Simulation summary

Crystal; System; Theory; Remark; Quadrupole coupling C_Q of ⁷¹Ga [MHz]; Field-gradient asymmetry η
low-density a-InGaZnO₄ model with ρ = 5.53 g·cm⁻³; "Ga atom (bonded to 5 O; 3.93 Å from the defect) at an O vacancy (charge +2; the missing O was bonded to 2 In and 1 Ga; nearest metals In at 2.4 Å, In at 2.5 Å, Ga at 2.9 Å, Ga at 3.0 Å and Zn at 3.1 Å)"; r2SCAN; "such values missed their lab check; a learned potential made the glass"; 19.8; 0.63